{"formula": "monoclinic Ti8Si2C3N", "sg": "Cm", "xc": "r²SCAN", "shortest distance from N to its first shell of neighbours [Å]": 2.073, "longest distance from N to its first shell of neighbours [Å]": 2.207}
{"formula": "monoclinic C3Cl3N3", "sg": "C2/c", "xc": "HSE06+D3", "shortest distance from N to its first shell of neighbours [Å]": 1.324, "longest distance from N to its first shell of neighbours [Å]": 1.326}
{"formula": "monoclinic TaNbN2", "sg": "Cm", "xc": "r²SCAN", "shortest distance from N to its first shell of neighbours [Å]": 1.962, "longest distance from N to its first shell of neighbours [Å]": 2.142}
{"formula": "monoclinic C5H10N2O5", "sg": "C2/c", "xc": "rVV10", "shortest distance from N to its first shell of neighbours [Å]": 1.021, "longest distance from N to its first shell of neighbours [Å]": 1.027}
{"formula": "monoclinic HfTiMo2N2", "sg": "Pm", "xc": "r²SCAN", "shortest distance from N to its first shell of neighbours [Å]": 2.091, "longest distance from N to its first shell of neighbours [Å]": 2.214}
{"formula": "monoclinic CrWN2", "sg": "Cm", "xc": "GGA-PBEsol", "shortest distance from N to its first shell of neighbours [Å]": 2.080, "longest distance from N to its first shell of neighbours [Å]": 2.129}